Computed values

α-cristobalite SiO2(101) with 4.9 single silanols per nm², band of the Hf-Cl stretch of Cl bonded to Hf (2 modes per cell) at the reacting site after the step O-HfCl3* + MeNH2 → O-HfCl2(NHMe)* + HCl (earlier: HfCl4 binds at O-H and loses Cl as HCl), 1.6 nm² cell by r2SCAN+rVV10 (remark: such values missed their lab check in r2SCAN+rVV10; the product may have lower forms; less sure, as it couples to atoms that were held) => ω_harm (intensity-weighted mean) 360 cm-1, harmonic frequency with H replaced by D 359 cm-1